DFT results

DFT (PBEsol) run on Ag5PS4Cl2 (space group #38), S-site Sb (4-fold site), site fraction 1/12 (remark: doubtful) finished: net spin moment of the cell = 0.333 μB, largest spin moment on one atom = 0.044 μB
r2SCAN+rVV10 run on TiSiO4 (space group #65), Ti-site vanadium, site fraction 1/4 finished: net spin moment of the cell = 1 μB, largest spin moment on one atom = 0.894 μB
vdW-DF run on Sn2TiS4Se2 (space group #8), Se-site Cl (next to 1 Sn and 2 Ti), 25% Cl substitution (remark: doubtful) finished: net spin moment of the cell = 0.012 μB, largest spin moment on one atom = 0.004 μB
PBE+D4 run on ordered GaSe0.75S0.25 (space group #156), S-site As, site fraction 1/4 (remark: doubtful: the moment doesn't fit the electron count, so bands are partly filled on this k-mesh) finished: net spin moment of the cell = 0.550 μB, largest spin moment on one atom = 0.111 μB